We ran r2SCAN on NiFe3P8 (P2/m) and found that its elastic constant (C11) is 399 GPa, its elastic constant (C12) is 138 GPa, its elastic constant (C13) is 72.3 GPa, its elastic constant (C22) is 242 GPa, its elastic constant (C23) is 45.0 GPa and its elastic constant (C33) is 453 GPa.